Simulation summary

## TiSnS3Se, neutral Sn vacancy in a sheet, 36-atom simulation cell
optB88-vdW results
calculated largest energy gap near the Fermi level: 0.299 eV
calculated highest occupied to lowest unoccupied eigenvalue gap: 0.299 eV

## Cd3SbClI2 in Pm, I-site Se (2-fold site), substituted fraction x = 1/8
PET-OMAD-S (machine-learned potential) results
remark: doubtful: it relaxed to a cell whose proportions differ from the given one's by over 8%
substitution energy E_sub: 1.1 eV

## Hf3Zr2ScCoBi2 in Ama2
r²SCAN results
enthalpy of formation: -0.4 eV per atom

## Ti2In in P63/mmc, neutral interstitial C atom, 36 atoms per supercell, pure elements as reference
BEEF-vdW results
remark: doubtful: it includes the strain energy of another functional's geometry
energy of formation: -0.7 eV

## Si5C in P2/m, Si-site As (site 3 of 5), substituted fraction x = 1/20
LDA results
remark: doubtful: it includes the strain energy of another functional's geometry
substitution energy E_sub: -0.1 eV

## BaAuSbSe3(010) surface in P21/m, slab thickness = 6.1 Å
HSE06 results
calculated smallest valence-to-conduction band gap at the same k-point: 1.675 eV

## Ta2NbP3, (10-10)-oriented film, approximately 10 Å in thickness, {11-20}-oriented in the parent hexagonal frame, tungsten in place of the outermost tantalum
r²SCAN results
electronic DOS in a window of about ±0.2 eV centered on the Fermi energy: 0.573 states/eV per atom

## WMoSTe3 in P3m1, P substituting for S (next to 3 Mo), 1 in 6
r2SCAN+rVV10 results
substitution energy E_sub: 1.4 eV

## Sc3Cu2Zn3 in P-62m, Hg substituting for Zn, 1 in 9
vdW-DF-C09 results
remark: doubtful: it includes the strain energy of another functional's geometry
substitution energy E_sub: -0.5 eV

## HfTaMn2 in P4/mmm
MACE-MPA-0 (machine-learned potential) results
VRH shear modulus G: 103.2 GPa
VRH Young's modulus: 264.9 GPa
single-crystal elastic constant C11: 377.6 GPa
single-crystal elastic constant C12: 120.8 GPa
single-crystal elastic constant C13: 120.5 GPa
single-crystal elastic constant C33: 363.2 GPa

## Ga2AlP3 in Cc
GW (G0W0@PBEsol) results
calculated smallest valence-to-conduction band gap at the same k-point: 2.524 eV

## SrLa2S2F4(100) surface in I4/mmm, slab thickness = 6.0 Å
r2SCAN+SOC results
E_vac − E_CBM: 2.6 eV

## In2Ga4AlSb7 in Imm2, neutral Al-on-In antisite defect, 28 atoms per supercell, pure elements as reference
PBEsol results
energy of formation: -0.1 eV

## Cd4Hg3SeTe6 in P1, Te-site As (site 3 of 6), substituted fraction x = 1/12
HSE06 results
substitution energy E_sub: 1.7 eV

## Ti3B4(010) surface in Immm, slab thickness = 8.1 Å
r2SCAN+rVV10 results
work function Φ: 4.4 eV

## Cu6TaVTe8 in P-4m2, neutral Te vacancy (next to 3 Cu and 1 Ta), 32-atom cell
HSE06 results
calculated largest energy gap near the Fermi level: 1.347 eV
calculated highest occupied to lowest unoccupied eigenvalue gap: 1.347 eV

## Nb2MoSe6 in P-1, neutral Nb-on-Mo antisite defect, 36-atom simulation cell
optB88-vdW results
electronic DOS in a window of about ±0.4 eV centered on the Fermi energy: 0.378 states/eV per atom

## Mo4SSe4Te3 in Cm, neutral Mo-on-Te antisite defect (site 1 of 3), 24-atom simulation cell
rVV10 results
net magnetic moment of the simulation cell (spin only): 1.972 Bohr magnetons
maximum spin magnetic moment on a single atom: 1.049 Bohr magnetons

## LuNiGa2 in Cmcm
r²SCAN results
elastic-constant Debye temperature TD: 341.4 K

## ZrTiPt2Si2(11-20) surface in R3m, slab thickness = 6.3 Å
PBEsol results
surface formation energy: 2.2 J m-2

## Ti3Rh6FeCo2 in C2/m
GAM results
remark: not the ground state; doubtful: it relaxed to a cell whose proportions differ from the given one's by over 8%
enthalpy of formation: -0.4 eV per atom

## VHf3NbC5 in Imm2
PBEsol results
remark: without LO-TO splitting
highest phonon wavenumber at q = 0 (without LO–TO splitting): 694 1/cm

## Cu2CdSiS4 in I-42m
r²SCAN results
calculated largest energy gap near the Fermi level: 1.404 eV
calculated highest occupied to lowest unoccupied eigenvalue gap: 1.404 eV
experiment: Cu2CdSiS4 (wurtz-stannite, Pmn21): band gap = 2.45 eV (300 K, indirect)

## Ga3BN2P2(11-20) surface in P3m1, slab thickness = 5.0 Å
WC results
ionization energy: 5.4 eV